Computed values

PBEsol run on cubic HfTiW4 (space group F-43m) finished: bulk modulus = 231 GPa
r2SCAN+U run on rhombohedral barium cobalt arsenate (BaCo2(AsO4)2) (space group R-3) finished: bulk modulus = 67 GPa
r2SCAN+rVV10 run on rhombohedral KScS2 (space group R-3m) finished: bulk modulus = 56 GPa
r2SCAN+rVV10 run on beta-dirubidium oxalate finished: bulk modulus = 37 GPa
r2SCAN+U+rVV10 run on γ-FeO(OH) (space group Cmc21) finished: bulk modulus = 101 GPa [experiment: FeO(OH) (phase not stated): bulk modulus = 111 GPa]
r2SCAN+rVV10 run on orthorhombic InSbSe (space group Pnma) finished: bulk modulus = 23 GPa
r2SCAN+rVV10 run on trigonal KPr2Te3 (space group P-3m1) finished: bulk modulus = 37 GPa
r2SCAN+rVV10 run on zinc-blende InAs (space group F-43m) finished: bulk modulus = 60 GPa [experiment: bulk modulus = 60 GPa (zincblende)]
r2SCAN run on monoclinic Cu3TiO6 (space group C2/m) finished: bulk modulus = 169 GPa
r2SCAN run on fluorite calcium difluoride finished: bulk modulus = 90 GPa [experiment: bulk modulus = 82.74 GPa]
r2SCAN run on trigonal Hg2SeS (space group P3_121) finished: bulk modulus = 16 GPa
r2SCAN+rVV10 run on tetragonal RhAu4 (space group I4/m) finished: bulk modulus = 185 GPa
r2SCAN run on tetragonal LaRhIn5 (space group P4/mmm) finished: bulk modulus = 73 GPa
r2SCAN run on tetragonal SrRhPtSn2 (space group P4/nmm) finished: bulk modulus = 100 GPa
r2SCAN+rVV10 run on rhombohedral Bi6TeO12 (space group R-3) finished: bulk modulus = 86 GPa
r2SCAN run on trigonal Fe4CoSi (space group P3m1) finished: bulk modulus = 182 GPa
r2SCAN run on tetragonal YMgSn2 (space group I-42m) finished: bulk modulus = 63 GPa
r2SCAN+rVV10 run on orthorhombic CsTbMgTe3 (space group Cmcm) finished: bulk modulus = 21 GPa
r2SCAN run on orthorhombic Fe2CuGe2 (space group Pmma) finished: bulk modulus = 119 GPa
r2SCAN run on orthorhombic SrCaSi (space group Pnma) finished: bulk modulus = 37 GPa
r2SCAN run on orthorhombic BeGeN2 (space group C222) finished: bulk modulus = 211 GPa
r2SCAN+rVV10 run on cubic Ti2TcIr (space group Fm-3m) finished: bulk modulus = 246 GPa
r2SCAN+rVV10 run on triclinic Ca4Ti4O11 (space group P1) finished: bulk modulus = 164 GPa
r2SCAN run on Hf2AlB (space group P63/mmc) finished: bulk modulus = 112 GPa
r2SCAN+rVV10 run on Ba2PtCu (space group Amm2) finished: bulk modulus = 33 GPa
r2SCAN run on monoclinic In3Se2S2 (space group C2/m) finished: bulk modulus = 43 GPa
r2SCAN+rVV10 run on In36IrTe18Se17 (space group P3m1) finished: bulk modulus = 31 GPa
r2SCAN+U+rVV10 run on cubic MgMo2O4 (space group Fd-3m) finished: bulk modulus = 161 GPa
r2SCAN run on orthorhombic BaMg2O3 (space group Cmc2_1) finished: bulk modulus = 94 GPa
r2SCAN run on hexagonal PrNi2Pt3 (space group P6/mmm) finished: bulk modulus = 175 GPa
r2SCAN run on Li5Tl2 (space group R-3m) finished: bulk modulus = 26 GPa
r2SCAN+rVV10 run on cubic Mg3CdSe4 (space group P-43m) finished: bulk modulus = 51 GPa